{"compound": "chalcopyrite silver gallium sulfide", "space_group": "I-42d, No. 122", "method": "AFQMC on cohesion (with the RPA's size correction)", "cohesive energy by AFQMC [eV per atom]": 3.622, "share of the cohesive energy that comes from correlation [%]": 43}
{"compound": "Na3As-type lithium phosphide", "method": "AFQMC on cohesion (with the RPA's size correction)", "cohesive energy by AFQMC [eV per atom]": 2.92, "share of the cohesive energy that comes from correlation [%]": 39.3}
{"compound": "BaGe6N8", "space_group": "Imm2", "method": "AFQMC on cohesion (with the RPA's size correction)", "cohesive energy by AFQMC [eV per atom]": 4.69, "share of the cohesive energy that comes from correlation [%]": 49.2}
{"compound": "CdAsP", "space_group": "I212121", "method": "AFQMC on cohesion (with the RPA's size correction)", "cohesive energy by AFQMC [eV per atom]": 2.60, "share of the cohesive energy that comes from correlation [%]": 65}
{"compound": "Ruddlesden–Popper Sr3Ti2O7", "method": "AFQMC on cohesion (with the RPA's size correction)", "cohesive energy by AFQMC [eV per atom]": 6.094, "share of the cohesive energy that comes from correlation [%]": 37}
{"compound": "AgZnGaS3", "space_group": "Cm, No. 8", "method": "AFQMC on cohesion (with the RPA's size correction)", "cohesive energy by AFQMC [eV per atom]": 3.47, "share of the cohesive energy that comes from correlation [%]": 41.1}
{"compound": "Ca2SeBr2", "space_group": "P-3m1, No. 164", "method": "AFQMC on cohesion (with the RPA's size correction)", "cohesive energy by AFQMC [eV per atom]": 4.14, "share of the cohesive energy that comes from correlation [%]": 25}
{"compound": "Ba2NF", "space_group": "R-3m, No. 166", "method": "AFQMC on cohesion (with the RPA's size correction)", "cohesive energy by AFQMC [eV per atom]": 4.273, "share of the cohesive energy that comes from correlation [%]": 45}